{"compound": "WMoSe2Te2", "space_group": "Pm", "system": "sheet, 3 layers", "method": "rev-vdW-DF2", "remark": "doubtful", "electron affinity (EA) [eV]": 4.1}
{"compound": "As1 In3 P2", "space_group": "P3m1", "system": "(11-20) surface, 4.3 Å thick film", "method": "PBE", "electron affinity (EA) [eV]": 3.6}
{"compound": "Ti2AsPCl2", "space_group": "Pm", "system": "sheet, 2 layers", "method": "PBE+D3(BJ)", "remark": "doubtful", "electron affinity (EA) [eV]": 4.5}
{"compound": "Hf1 S1 Se1", "space_group": "P3m1", "system": "free-standing 2D crystal, 2L", "method": "HSE06@PBE", "electron affinity (EA) [eV]": 4.7}
{"compound": "scandium copper gallium oxide (ScCu2GaO4)", "space_group": "P-3m1", "system": "(11-20) surface, 4.6 Å thick film", "method": "r2SCAN", "electron affinity (EA) [eV]": 3.3}
{"compound": "c-Si", "system": "(110) surface, H-terminated 7.7 Å slab", "method": "PBEsol", "electron affinity (EA) [eV]": 3.6}
{"compound": "Be2 Br1 N2 Y1", "space_group": "P-6m2", "system": "(11-20) surface, 6.3 Å thick film", "method": "r2SCAN", "remark": "doubtful: the cells may differ in a second way, such as a distortion that only some of them made, so their differences needn't come from the stated change", "electron affinity (EA) [eV]": 2.4}
{"compound": "A-type Y2O3", "space_group": "P-3m1", "system": "(0001) surface, 17.4 Å film", "method": "HSEsol", "electron affinity (EA) [eV]": 1.8, "observed": "Y2O3 (Ia-3): electron affinity = 1.84 eV"}